Simulation summary

Compound	Space group	Case	Theory	Cell volume per atom [Å3/atom]
GaAlCo4Fe2	P4/nmm	2 + 2 superlattice	DFT-PBEsol	11.1
PtTaSe4	P-3m1	2 + 2 superlattice	r²SCAN+D3(BJ)	22.2
W3Mo3Ge2	R32	1 + 1 superlattice	LAK	15.6
SiGeS4	P2_1	-	HSE06+D3	24.8